Formula & Symmetry & Method & K_0 [GPa] \\
\hline
Bi2TaNbO8 (bismuth tantalum niobium oxide) & C2, No. 5 & GGA-PBEsol & 149 \\
KLiAgVTe4 & I-4, No. 82 & PET-MAD-S 1.6+D3(BJ) (machine-learned potential) & 24 \\
CuTl3Sb2Te2 & P-4m2, No. 115 & GGA-PBEsol & 40 \\
ZnHg3Se4 (zinc mercury selenide) & I-42m, No. 121 & GGA-PBEsol & 55 \\